PBEsol+DMFT run on RhCo3Ag3Cu (space group P-4m2) finished: largest persistent d-electron local moment in the paramagnet = 1.699 μB, largest instantaneous d-shell magnetic moment = 1.891 μB
PBEsol+DMFT run on niobium diboride (NbB2) (space group R-3m), fixed MoB2 cell finished: largest persistent d-electron local moment in the paramagnet = 0.057 μB, largest instantaneous d-shell magnetic moment = 1.675 μB, quasiparticle mass enhancement factor m*/mb = 1.055
PBEsol+DMFT run on V3Se4 (space group P-1), +1.5% uniaxial deformation along [001], cell otherwise fixed finished: largest persistent d-electron local moment in the paramagnet = 2.161 μB, largest instantaneous d-shell magnetic moment = 2.582 μB
PBEsol+DMFT run on Pt3Ni4Cu (space group I4/mmm), at 15 GPa finished: largest persistent d-electron local moment in the paramagnet = 0.267 μB, largest instantaneous d-shell magnetic moment = 1.040 μB, quasiparticle mass enhancement factor m*/mb = 1.617
PBEsol+DMFT run on WCo7 (space group Fm-3m), fixed WCu7 cell finished: largest persistent d-electron local moment in the paramagnet = 1.290 μB, largest instantaneous d-shell magnetic moment = 1.800 μB, quasiparticle mass enhancement factor m*/mb = 2.424
PBEsol+DMFT run on OsMn2Al3 (space group P4/mmm) finished: largest persistent d-electron local moment in the paramagnet = 2.274 μB, largest instantaneous d-shell magnetic moment = 2.750 μB
PBEsol+DMFT run on Fe4Pt3 (space group I4/mmm) finished: largest persistent d-electron local moment in the paramagnet = 2.528 μB, largest instantaneous d-shell magnetic moment = 2.777 μB
PBEsol+DMFT run on Ir3Ni5 (space group Cmmm) finished: largest persistent d-electron local moment in the paramagnet = 0.227 μB, largest instantaneous d-shell magnetic moment = 1.066 μB, quasiparticle mass enhancement factor m*/mb = 1.419